DFT results

interstitial O near the interface of amorphous HfO2 on amorphous Al2O3 (3.1 Å into the amorphous HfO2 from interface 1, bonded to 2 Hf + 1 O at charge +2, bonded to 3 Hf at charge -2) was studied in HSE06 hybrid DFT (remark: one site in one model; a metastable level; the glass itself may hold the carrier; includes a wider rearrangement of the stack; the defect moves or rebonds away from this site; not converged with the cell's size; this method missed its lab check; includes rebonding), where its vertical defect level above the valence band edge of amorphous HfO2, charge state +1 to 0 equals 2.68 eV, its Franck-Condon relaxation energy in charge state 0 after the vertical transition from +1 equals 2.13 eV and its mass-weighted atomic displacement on charge capture or emission, ΔQ (+1/0) equals 33.6 amu^½ Å.

Within HSE06 hybrid DFT, interstitial O near the interface of amorphous HfO2 on amorphous SiO2 (5.0 Å into the amorphous SiO2 from interface 1, bonded to 1 O + 1 Si at charge 0, bonded to 2 Si at charge -2) (remark: one site in one model; a metastable level; this method missed its lab check; includes rebonding) is found to have a vertical defect level above the valence band edge of amorphous HfO2, charge state -2 to -1 of 1.53 eV, a Franck-Condon relaxation energy in charge state -1 after the vertical transition from -2 of 1.97 eV and a mass-weighted atomic displacement on charge capture or emission, ΔQ (-1/-2) of 7.8 amu^½ Å.